Computed values

With r2SCAN, we obtain for Co₃Pt₂Ga₈ intermetallic (Cmmm) a 4p orbital population per Ga atom (occupied states) of 2.1 and a centroid of the occupied Ga 4p PDOS (EF = 0) of -4.16 eV.

Calculations on Ta₂NbZn intermetallic (P4/mmm) with r2SCAN yield a 5d orbital population per Ta atom (occupied states) of 4.1, a centroid of the occupied Ta 5d PDOS (EF = 0) of -1.91 eV, a 4d orbital population per Nb atom (occupied states) of 4.5, a centroid of the occupied Nb 4d PDOS (EF = 0) of -1.89 eV, a 3d orbital population per Zn atom (occupied states) of 9.9 and a centroid of the occupied Zn 3d PDOS (EF = 0) of -7.24 eV.

Calculations on DyAgZrS₄ (dysprosium silver zirconium sulfide) (Imma) with r2SCAN yield a 4d orbital population per Ag atom (occupied states) of 9.8, a mean energy of the filled silver 4d states measured from the valence band edge of -2.96 eV, a 5d orbital population per Dy atom (occupied states) of 1.8, a 4d orbital population per Zr atom (occupied states) of 2.5, a 3p orbital population per S atom (occupied states) of 4.7 and a mean energy of the filled sulfur 3p states measured from the valence band edge of -2.62 eV.

Calculations on manganese phosphorus trisulfide (R3̄) with r2SCAN+rVV10 yield a 3d orbital population per Mn atom (occupied states) of 5.3, a mean energy of the filled manganese 3d states measured from the valence band edge of -2.60 eV, a 3p orbital population per P atom (occupied states) of 2.9, a 3p orbital population per S atom (occupied states) of 4.6 and a mean energy of the filled sulfur 3p states measured from the valence band edge of -3.08 eV.

Calculations on V2O2(OH)3 (Cm) with r2SCAN+U+rVV10 yield a 3d orbital population per V atom (occupied states) of 3.0, a mean energy of the filled vanadium 3d states measured from the valence band edge of -2.95 eV, a 2p orbital population per O atom (occupied states) of 5.0, a mean energy of the filled oxygen 2p states measured from the valence band edge of -4.61 eV, a 1s orbital population per H atom (occupied states) of 0.3 and a mean energy of the filled hydrogen 1s states measured from the valence band edge of -7.92 eV.

With r2SCAN, we obtain for Y2NiSn2 (C2/m) a 5p orbital population per Sn atom (occupied states) of 3.1 and a centroid of the occupied Sn 5p PDOS (EF = 0) of -2.64 eV.

Calculations on Y₂CoRh intermetallic (Amm2) with r2SCAN yield a 4d orbital population per Y atom (occupied states) of 2.0, a centroid of the occupied Y 4d PDOS (EF = 0) of -1.96 eV, a 3d orbital population per Co atom (occupied states) of 7.8, a centroid of the occupied Co 3d PDOS (EF = 0) of -2.08 eV, a 4d orbital population per Rh atom (occupied states) of 8.5 and a centroid of the occupied Rh 4d PDOS (EF = 0) of -2.46 eV.

Calculations on Sn2GeBr6 (P-3m1) with r2SCAN+rVV10 yield a 4p orbital population per Br atom (occupied states) of 5.3 and a mean energy of the filled bromine 4p states measured from the valence band edge of -2.45 eV.

Calculations on CsBiMgF₆ (cesium bismuth magnesium fluoride) (Imma) with r2SCAN yield a 2p orbital population per F atom (occupied states) of 5.7 and a mean energy of the filled fluorine 2p states measured from the valence band edge of -2.58 eV.

With r2SCAN+U, we obtain for K₂BaFeO₄ (potassium barium iron oxide) (I4̄) a 2p orbital population per O atom (occupied states) of 5.2 and a mean energy of the filled oxygen 2p states measured from the valence band edge of -1.53 eV.

Calculations on Pd₄InAl₃ intermetallic (R3̄m) with r2SCAN yield a 3p orbital population per Al atom (occupied states) of 2.1 and a centroid of the occupied Al 3p PDOS (EF = 0) of -4.27 eV.

Calculations on Y₆RhP₂S₃ (C2/m) with r2SCAN yield a 4d orbital population per Y atom (occupied states) of 2.0, a 4d orbital population per Rh atom (occupied states) of 8.5, a centroid of the occupied Rh 4d PDOS (EF = 0) of -2.52 eV, a 3p orbital population per P atom (occupied states) of 4.0, a centroid of the occupied P 3p PDOS (EF = 0) of -3.23 eV and a 3p orbital population per S atom (occupied states) of 4.7.

Calculations on hilgardite-type Eu₂B₅O₉Cl with r2SCAN yield a 5d orbital population per Eu atom (occupied states) of 0.7, a mean energy of the filled europium 5d states measured from the valence band edge of -6.69 eV, a 4f orbital population per Eu atom (occupied states) of 7.0, a mean energy of the filled europium 4f states measured from the valence band edge of -0.15 eV, a 2p orbital population per B atom (occupied states) of 1.0 and a mean energy of the filled boron 2p states measured from the valence band edge of -9.50 eV.

With r2SCAN+rVV10, we obtain for Na4I3Br (P2/c) a 5p orbital population per I atom (occupied states) of 5.7, a mean energy of the filled iodine 5p states measured from the valence band edge of -1.02 eV, a 4p orbital population per Br atom (occupied states) of 5.7 and a mean energy of the filled bromine 4p states measured from the valence band edge of -1.69 eV.

Calculations on Sc₂Cu₄Ga₃ intermetallic (Cmce) with r2SCAN yield a 3d orbital population per Sc atom (occupied states) of 1.8, a centroid of the occupied Sc 3d PDOS (EF = 0) of -1.93 eV, a 3d orbital population per Cu atom (occupied states) of 9.7, a centroid of the occupied Cu 3d PDOS (EF = 0) of -3.56 eV, a 4s orbital population per Ga atom (occupied states) of 1.2 and a centroid of the occupied Ga 4s PDOS (EF = 0) of -7.01 eV.

Calculations on Ca₂InGaSe₅ (calcium indium gallium selenide) (Cmc2₁) with r2SCAN+rVV10 yield a 5s orbital population per In atom (occupied states) of 1.0, a mean energy of the filled indium 5s states measured from the valence band edge of -5.69 eV, a 5p orbital population per In atom (occupied states) of 1.6, a 4s orbital population per Ga atom (occupied states) of 1.0, a mean energy of the filled gallium 4s states measured from the valence band edge of -7.12 eV and a 4p orbital population per Ga atom (occupied states) of 1.8.

Calculations on WSb2O6 (P-1) with r2SCAN yield a 5d orbital population per W atom (occupied states) of 3.1, a mean energy of the filled tungsten 5d states measured from the valence band edge of -5.02 eV, a 5s orbital population per Sb atom (occupied states) of 1.6, a mean energy of the filled antimony 5s states measured from the valence band edge of -5.81 eV, a 5p orbital population per Sb atom (occupied states) of 1.5 and a mean energy of the filled antimony 5p states measured from the valence band edge of -3.53 eV.

Calculations on Li₅La₅Si₄N₁₂ (P4̄b2) with r2SCAN yield a 5d orbital population per La atom (occupied states) of 1.4, a mean energy of the filled lanthanum 5d states measured from the valence band edge of -1.93 eV, a 4f orbital population per La atom (occupied states) of 0.2, a mean energy of the filled lanthanum 4f states measured from the valence band edge of -1.15 eV, a 3p orbital population per Si atom (occupied states) of 1.1 and a mean energy of the filled silicon 3p states measured from the valence band edge of -3.89 eV.

With r2SCAN, we obtain for La₂GaSn₈ intermetallic (P4/mmm) a 5d orbital population per La atom (occupied states) of 2.4, a centroid of the occupied La 5d PDOS (EF = 0) of -2.62 eV, a 4f orbital population per La atom (occupied states) of 0.2, a centroid of the occupied La 4f PDOS (EF = 0) of -1.29 eV, a 4s orbital population per Ga atom (occupied states) of 1.5 and a centroid of the occupied Ga 4s PDOS (EF = 0) of -5.16 eV.

With r2SCAN, we obtain for Ta₈W₂Ru intermetallic (C2/m) a 5d orbital population per Ta atom (occupied states) of 4.0, a centroid of the occupied Ta 5d PDOS (EF = 0) of -2.09 eV, a 5d orbital population per W atom (occupied states) of 5.1, a centroid of the occupied W 5d PDOS (EF = 0) of -2.11 eV, a 4d orbital population per Ru atom (occupied states) of 7.2 and a centroid of the occupied Ru 4d PDOS (EF = 0) of -2.85 eV.

With r2SCAN, we obtain for Cu₂Zn₃ intermetallic (P3̄m1) a 3d orbital population per Cu atom (occupied states) of 9.8, a centroid of the occupied Cu 3d PDOS (EF = 0) of -3.38 eV, a 3d orbital population per Zn atom (occupied states) of 10 and a centroid of the occupied Zn 3d PDOS (EF = 0) of -7.38 eV.

Calculations on tungsten bronze Ba₃ZrNb₄O₁₅ (P4bm) with r2SCAN yield a 2p orbital population per O atom (occupied states) of 5.0 and a mean energy of the filled oxygen 2p states measured from the valence band edge of -2.32 eV.

With r2SCAN+rVV10, we obtain for Rb₂Na₃CuAs₂ (rubidium sodium copper arsenide) (P6₃/mmc) a 4p orbital population per Rb atom (occupied states) of 6.0, a mean energy of the filled rubidium 4p states measured from the valence band edge of -12.40 eV, a 3d orbital population per Cu atom (occupied states) of 9.8, a mean energy of the filled copper 3d states measured from the valence band edge of -2.39 eV, a 4s orbital population per As atom (occupied states) of 1.8 and a mean energy of the filled arsenic 4s states measured from the valence band edge of -9.64 eV.

Calculations on ErCo₅P₃ (erbium cobalt phosphide) (Pnma) with r2SCAN yield a 5d orbital population per Er atom (occupied states) of 2.5, a 3d orbital population per Co atom (occupied states) of 7.9, a centroid of the occupied Co 3d PDOS (EF = 0) of -2.16 eV, a 3p orbital population per P atom (occupied states) of 3.7 and a centroid of the occupied P 3p PDOS (EF = 0) of -5.33 eV.

Calculations on Tl3Pu2Br8 (C2/m) with r2SCAN+U yield a 4p orbital population per Br atom (occupied states) of 5.3 and a centroid of the occupied Br 4p PDOS (EF = 0) of -4.25 eV.

Calculations on Na₃Bi₂UTe₆ (sodium bismuth uranium telluride) (C2/m) with r2SCAN+rVV10 yield a 5s orbital population per Te atom (occupied states) of 1.8, a mean energy of the filled tellurium 5s states measured from the valence band edge of -11.23 eV, a 5p orbital population per Te atom (occupied states) of 4.7 and a mean energy of the filled tellurium 5p states measured from the valence band edge of -2.76 eV.

With r2SCAN, we obtain for CaIrGa₂Al₂ intermetallic (Pmma) a 5d orbital population per Ir atom (occupied states) of 8.2, a centroid of the occupied Ir 5d PDOS (EF = 0) of -3.39 eV, a 4s orbital population per Ga atom (occupied states) of 1.2, a centroid of the occupied Ga 4s PDOS (EF = 0) of -6.26 eV, a 4p orbital population per Ga atom (occupied states) of 2.4 and a centroid of the occupied Ga 4p PDOS (EF = 0) of -2.82 eV.

Calculations on Rh₅CuZn₂B₂ (rhodium copper zinc boride) (P4/mbm) with r2SCAN yield a 4d orbital population per Rh atom (occupied states) of 8.4, a centroid of the occupied Rh 4d PDOS (EF = 0) of -2.73 eV, a 3d orbital population per Cu atom (occupied states) of 9.7, a centroid of the occupied Cu 3d PDOS (EF = 0) of -2.55 eV, a 3d orbital population per Zn atom (occupied states) of 10 and a centroid of the occupied Zn 3d PDOS (EF = 0) of -7.08 eV.

With r2SCAN+U, we obtain for AgPu₄O₁₂ (silver plutonium oxide) (P1̄) a 2p orbital population per O atom (occupied states) of 4.4 and a mean energy of the filled oxygen 2p states measured from the valence band edge of -3.23 eV.

Calculations on YMg₂In intermetallic (P4/mmm) with r2SCAN yield a 4d orbital population per Y atom (occupied states) of 2.6, a centroid of the occupied Y 4d PDOS (EF = 0) of -1.33 eV, a 5s orbital population per In atom (occupied states) of 1.4, a centroid of the occupied In 5s PDOS (EF = 0) of -5.45 eV, a 5p orbital population per In atom (occupied states) of 3.0 and a centroid of the occupied In 5p PDOS (EF = 0) of -1.84 eV.

Calculations on RbSr(CO₃)F (P6̄m2) with r2SCAN yield a 4p orbital population per Rb atom (occupied states) of 6.0, a mean energy of the filled rubidium 4p states measured from the valence band edge of -9.16 eV, a 2p orbital population per C atom (occupied states) of 1.4, a mean energy of the filled carbon 2p states measured from the valence band edge of -5.55 eV, a 2p orbital population per O atom (occupied states) of 4.9 and a mean energy of the filled oxygen 2p states measured from the valence band edge of -2.76 eV.

Calculations on C₁₈H₈O₂S₂ (P2₁/c) with r2SCAN+rVV10 yield a 2p orbital population per C atom (occupied states) of 2.7, a mean energy of the filled carbon 2p states measured from the valence band edge of -5.37 eV, a 1s orbital population per H atom (occupied states) of 0.7, a mean energy of the filled hydrogen 1s states measured from the valence band edge of -6.88 eV, a 2p orbital population per O atom (occupied states) of 4.6 and a mean energy of the filled oxygen 2p states measured from the valence band edge of -3.66 eV.